Computed values

We ran r2SCAN on r2SCAN+rVV10 geometries on an Al atom (bonded to 3 C, and to F of the surface) of intact adsorbed AlMe3 on AlN(0001), with three F for every four top Al atoms (coverage 1.00 per nm²) (remark: the slab has an unscreened polarization field; a bond of the surface opens) and found that its Bader atomic charge q(Al) in the electronic ground state is 2.37 e, its Bader charge on core-ionised Al, counting the hole's positive charge is 2.52 e and its screening electrons gained by the adsorbate with the core hole (Bader count, which overstates charge transfer) is 0.21.
When Si incorporated on the Al sublattice paired with an O interstitial in sapphire (Al2O3) (charge -3, atom: Al with 6 O at 1.92 to 2.26 Å and 1 Si at 2.40 Å, 2.4 Å from the defect) is calculated with DFT-r2SCAN, the ground-state q_Bader(Al) is 2.45 e and the defect-induced change in the Bader charge on aluminum is -0.06 e.
We ran r2SCAN on r2SCAN+rVV10 geometries on a surface Al atom (bonded to H and 7 Al; 0.1 Å below the adsorbate-free surface's top heavy atom) beside the adsorbed product of the step Et* → CH2=CH2* + H* (earlier: Et is adsorbed alone) on adsorbate-free Al(111) (surface coverage 0.91 nm⁻²) (remark: the product may have lower forms) and found that its Bader atomic charge q(Al) in the electronic ground state is 0.32 e and its Bader charge on core-ionised Al, counting the hole's positive charge is -1.09 e.